Rb2PdP2 (Cmcm); r2SCAN; lattice constant a: 6.601 Å; lattice constant b: 14.53 Å; lattice constant c: 6.041 Å; density: 3.891 g/cm³; mean distance to the nearest neighbour: 2.733 Å; mean distance from P to its 3 nearest neighbours: 2.330 Å
ZrRaO₃ (Pm3̄m, #221); PBE0; calculated band gap: 5.44 eV
Al₂CuW (I4/mmm, #139); LDA; volume: 13.8 Å³/atom
MoMgN₂ (P6₃/mmc, #194), -1% uniaxial strain along [0001]; AM05; static dielectric constant: 15.2
CaBaS₂ (P6₃/mmc, #194); PBEsol (remark: without LO-TO splitting); highest zone-center phonon: 307 cm-1
SnSi₃ (Pmma, #51), -3% uniaxial strain along [001], other dimensions held; HSE06; density of states within about 0.2 eV of the Fermi level: 0.062 states/eV per atom
Al₃Ag₂Sr (P6/mmm, #191); PET-MAD-S 1.6 (machine-learned potential); volume: 20.4 Å³/atom
RhZrSi (Pnma, #62); SCAN; density of states within about 0.4 eV of the Fermi level: 0.594 states/eV per atom